Computed values

| Formula | System | Functional | Remark | Eth (thermochemical, 0 K) [eV] |
|---|---|---|---|---|
| the gas-phase dissociative electron attachment e⁻ + RhHCl2 → RhHCl⁻ + Cl | - | CCSD(T)//ωB97X-D3(BJ) | not checked against measurements; a ground state's spin is unsure | 0.76 |
| the gas-phase dissociative electron attachment e⁻ + B(SH) → B⁻ + SH | - | ωB97M-V//ωB97X-D3(BJ) | not checked against measurements | 3.86 |
| gas-phase dissociative ionization e⁻ + ZrEtCl → ZrCl + C2H5⁺ + 2 e⁻ | - | r2SCAN-D4//ωB97X-D3(BJ) | not checked against measurements; a ground state's spin is unsure | 11.06 |
| gas-phase dissociative electron attachment e⁻ + TaCl3(OiPr) → TaCl3 + OiPr⁻ | - | B2GP-PLYP-D3(BJ)//ωB97X-D3(BJ) | not checked against measurements; a ground state's spin is unsure | 3.02 |
| reaction SiOF(g) + e⁻ → SiF⁺(g) + O⁻(g) + e⁻ | - | ωB97M-V//ωB97X-D3(BJ) | not checked against measurements | 11.29 |
| gas-phase dissociative ionization e⁻ + Si(NMe2)2(OiPr) → Si(NMe2)2⁺ + OiPr + 2 e⁻ | - | r2SCAN-D4//ωB97X-D3(BJ) | not checked against measurements | 10.27 |
| the gas-phase dissociative electron attachment e⁻ + ReCl2 → ReCl⁻ + Cl | - | PBE0-D3(BJ)//ωB97X-D3(BJ) | not checked against measurements | 3.07 |
| gas-phase ion-pair formation e⁻ + GaH2(SiMe3) → GaH(SiMe3)⁺ + H⁻ + e⁻ | - | CCSD(T)//ωB97X-D3(BJ) | not checked against measurements | 8.50 |
| gas-phase electron–C2HF5 collision process yielding the CHF2CF2⁺ fragment ion, a neutral F atom and 2 free electrons | parent molecule: pentafluoroethane | B2GP-PLYP-D3(BJ)//ωB97X-D3(BJ) | this method's mean absolute error is over its lab check's limit | 14.19 |
| e + SeI → Se+ + I- + e (ion-pair production, gas phase) | - | ωB97M-V//ωB97X-D3(BJ) | not checked against measurements | 8.65 |
| gas-phase dissociative electron attachment e⁻ + AlMe2(OAc) → AlMe(OAc)⁻ + CH3 | - | B2GP-PLYP-D3(BJ)//ωB97X-D3(BJ) | not checked against measurements | 2.82 |
| gas-phase dissociative electron attachment e⁻ + tmeda → (CH3)2NCH2CH2N(CH2)CH3 + H⁻ | parent molecule: tetramethylethylenediamine | r2SCAN-D4//ωB97X-D3(BJ) | not checked against measurements | 3.00 |